Calculated properties

| compound | case | theory | ΔS_rxn at 298 K and 1 bar [J/(mol K)] | ΔZPVE from reactants to products [kJ/mol] |
|---|---|---|---|---|
| gas-phase reaction SiCl3(CH2CH2CH3) + Si(OH)(CH3)(OSiH3)2 → Si(CH3)(OSiH3)2(OSiCl2(CH2CH2CH3)) + HCl | second reactant: a molecular model of a silanol beside a methyl; surface modeled: a low-k organosilicate | ωB97X-D3(BJ) | -64.9 | -6.5 |